Simulation summary

According to PBE, the (110) surface of orthorhombic tridymite (silicon dioxide) [C222$_{1}$, no. 20] (13.2 Å slab) has a surface energy γ of 1.76 J/m^2. Measurements on SiO2 (phase not stated) find a mean surface energy of 0.287 J/m².

At the PBEsol level, FeCo$_{2}$ (0001) [P$\bar{3}$m1, no. 164] (18.5 Å slab) (remark: doubtful: it includes the strain energy of another functional's geometry) shows a surface energy γ of 2.59 J/m^2.

At the MACE-MPA-0 (machine-learned potential) level, ordered Hf$_{0.5}$Ti$_{0.5}$O$_{2}$ (100) [C2/m, no. 12] (10.0 Å slab) shows a surface energy γ of 1.09 J/m^2.

According to PBEsol, Ti$_{2}$VN$_{3}$ (001) [I4/mmm, no. 139] (12.5 Å slab) has a surface energy γ of 1.18 J/m^2.